{"compound": "reaction Al(CH3CH(CH2)CH3)2* → Al(CH3CH(CH2)CH3)* + CH3CH(CH2)CH3* on Al-terminated θ-CuAl2(001)", "method": "r2SCAN+rVV10//rev-vdW-DF2", "remark": "the same calculation in rev-vdW-DF2 missed its lab check", "activation barrier from the adsorbed reactant [eV]": 0.08}
{"compound": "the reaction CHCCHCCH* → CHCCHCC* + H* on Al/Co-terminated CoAl(110)", "method": "r2SCAN+rVV10//rev-vdW-DF2", "remark": "the same calculation in rev-vdW-DF2 missed its lab check; the slab's lower magnetic state isn't used", "activation barrier from the adsorbed reactant [eV]": 0.86}
{"compound": "surface reaction Zn(C2H5)_ad → Zn_ad + C2H5_ad on Co(0001)", "method": "rev-vdW-DF2", "remark": "this method missed its lab check", "activation barrier from the adsorbed reactant [eV]": 0.78}
{"compound": "the reaction N2H4* → NH2NH* + H* on Ir(111) precovered with 7.8 F per nm²", "system": "1.03 nm² cell", "method": "optB88-vdW//rev-vdW-DF2", "remark": "the same calculation in rev-vdW-DF2 missed its lab check on clean surfaces' barriers; the barrier may be too high, as the path starts above the reactants' lowest state", "activation barrier from the adsorbed reactant [eV]": 1.74, "reverse activation barrier from the separately adsorbed products [eV]": 1.11, "energy of the transition state less that on the clean surface, both relative to the gas [eV]": -1.11}
{"compound": "loss of one Br atom from adsorbed SiBrI to the surface, forming SiI* and Br*, on Si-terminated MoSi2(112) in the tetragonal phase", "method": "RPBE//rev-vdW-DF2", "activation barrier from the adsorbed reactant [eV]": 0.17}
{"compound": "formation of TiI3* and CH3C(CH2)CH3* from Ti(CH3C(CH2)CH3)I3* on the Al-terminated (110) facet of γ-phase TiAl", "method": "optB88-vdW//rev-vdW-DF2", "remark": "the same calculation in rev-vdW-DF2 missed its lab check; only an estimate, as no saddle converged", "activation barrier from the adsorbed reactant [eV]": 0.21}
{"compound": "acac-release step BHOC(CH3)(CHC(CH3)(O))* ⟶ acac* + BH* at the Cu(111) surface", "system": "acac: acetylacetonate", "method": "rev-vdW-DF2", "remark": "this method missed its lab check", "activation barrier from the adsorbed reactant [eV]": 1.10}
{"compound": "CHNH2* → NH2* + CH* on Al-terminated Al3Ta(110)", "method": "r2SCAN+rVV10//rev-vdW-DF2", "remark": "the same calculation in rev-vdW-DF2 missed its lab check", "activation barrier from the adsorbed reactant [eV]": 0.73}
{"compound": "reaction Rh(acac)(CO)2* → Rh(acac)(CO)* + CO* on Rh(111) precovered with 3.8 NH per nm²", "system": "1.57 nm² cell, acac: acetylacetonate", "method": "r2SCAN+rVV10//rev-vdW-DF2", "remark": "the same calculation in rev-vdW-DF2 missed its lab check on clean surfaces' barriers; the slab's lower magnetic state isn't used", "activation barrier from the adsorbed reactant [eV]": 0.42, "energy of the transition state relative to the gas-phase reactant [eV]": -3.04, "energy of the transition state less that on the clean surface, both relative to the gas [eV]": 0.67}
{"compound": "reaction Al(CH3)3* → Al(CH3)2* + CH3* on Al/Ni-terminated NiAl(110) precovered with 7.5 CH3 per nm²", "system": "slab area 0.94 × 10⁻¹⁴ cm² per cell", "method": "RPBE//rev-vdW-DF2", "remark": "the barrier may be too high, as the path starts above the reactants' lowest state; the saddle has no imaginary mode on a rigid slab; the reactant is unbound in this method, so this means little", "activation barrier from the adsorbed reactant [eV]": 2.19}
{"compound": "the reaction RuCp2* → Ru(Cp)* + (Cp)* on Ru/Si-terminated CsCl-type RuSi(110)", "method": "rev-vdW-DF2", "remark": "this method missed its lab check; the saddle is mainly another motion than the bond's breaking", "activation barrier from the adsorbed reactant [eV]": 2.16, "energy of the transition state relative to the gas-phase reactant [eV]": 1.56}
{"compound": "the reaction SiH4* → SiH3* + H* on Si-terminated C54-TiSi2(111) precovered with 10.3 Cl per nm²", "system": "1.36 nm² cell", "method": "RPBE//rev-vdW-DF2", "remark": "the surface itself rearranges; the layer rearranges into a lower form than its reference; the layer has a lower arrangement that the search missed; counts from the reactant's rearranged layer; the top may be too high, as its layer is in a higher form than the reactant's; may include a further rebuilding of the surface; the reactant is unbound in this method, so this means little", "activation barrier from the adsorbed reactant [eV]": 1.94}
{"compound": "Cl atom transfer from adsorbed SiH2Cl2 to the Si-terminated NbSi2(10-12) surface, leaving SiH2Cl*", "method": "RPBE//rev-vdW-DF2", "activation barrier from the adsorbed reactant [eV]": 0.21, "energy of the transition state relative to the gas-phase reactant [eV]": 0.18}
{"compound": "dissociation of adsorbed CH3C(O)CHC(CH2)O into adsorbed CH2C(O)CHC(CH2)O and H on Mo(111)", "method": "r2SCAN+rVV10//rev-vdW-DF2", "remark": "the same calculation in rev-vdW-DF2 missed its lab check", "activation barrier from the adsorbed reactant [eV]": 0.22}
{"compound": "dissociation of adsorbed CH3CH2CH2CH into adsorbed CH3CH2CH2C and H on Ru(10-15)", "method": "rev-vdW-DF2", "remark": "this method missed its lab check", "activation barrier from the adsorbed reactant [eV]": 0.08}
{"compound": "bond-breaking step that turns adsorbed RhH(PF3)2 into adsorbed Rh(PF3)2 plus hydrogen adatom on Al/Rh-terminated RhAl(110)", "method": "rev-vdW-DF2", "remark": "this method missed its lab check", "activation barrier from the adsorbed reactant [eV]": 0.06}
{"compound": "surface reaction Pt(CH3)_ad → Pt_ad + CH3_ad on PtSi(011) (Si-terminated, b < a < c axis convention)", "method": "optB88-vdW//rev-vdW-DF2", "remark": "the same calculation in rev-vdW-DF2 missed its lab check; the barrier may be too low, as DFT didn't follow the whole path; an earlier saddle may be higher", "activation barrier from the adsorbed reactant [eV]": 0.32}
{"compound": "H atom transfer from adsorbed CHNH2 to the Si-terminated TaSi2(10-12) surface, leaving CNH2*", "method": "r2SCAN+rVV10//rev-vdW-DF2", "remark": "the same calculation in rev-vdW-DF2 missed its lab check; the surface itself rearranges", "activation barrier from the adsorbed reactant [eV]": 0.96}
{"compound": "SiH3CH3* → CH3* + SiH3* on Si-terminated NiSi2(111)", "method": "rev-vdW-DF2", "remark": "this method missed its lab check", "activation barrier from the adsorbed reactant [eV]": 1.59, "energy of the transition state relative to the gas-phase reactant [eV]": 1.31}
{"compound": "the reaction Al(CH3)I2* → AlI2* + CH3* on Al/Sc-terminated Al3Sc(111)", "method": "r2SCAN+rVV10//rev-vdW-DF2", "remark": "the same calculation in rev-vdW-DF2 missed its lab check", "activation barrier from the adsorbed reactant [eV]": 0.97, "energy of the transition state relative to the gas-phase reactant [eV]": -1.29}
{"compound": "the reaction WCl4* → WCl3* + Cl* on W(110)", "method": "rev-vdW-DF2", "remark": "this method missed its lab check; further bonds break past the saddle", "activation barrier from the adsorbed reactant [eV]": 0.02}
{"compound": "the reaction SiBr2CH3* → SiBrCH3* + Br* on Si-terminated HfSi(210) (axes b < c < a)", "method": "RPBE//rev-vdW-DF2", "activation barrier from the adsorbed reactant [eV]": 0.06}
{"compound": "SiH3N(CH3)2* → N(CH3)2* + SiH3* on Si-terminated Mo3Si(110)", "method": "optB88-vdW//rev-vdW-DF2", "remark": "the same calculation in rev-vdW-DF2 missed its lab check; the barrier may be too low, as DFT didn't follow the whole path", "activation barrier from the adsorbed reactant [eV]": 1.52, "energy of the transition state relative to the gas-phase reactant [eV]": -0.57}
{"compound": "reaction CpH* → (Cp)* + H* on Sc/Si-terminated ScSi(010) (axes c < a < b)", "method": "rev-vdW-DF2", "remark": "this method missed its lab check", "activation barrier from the adsorbed reactant [eV]": 0.22, "energy of the transition state relative to the gas-phase reactant [eV]": -1.21}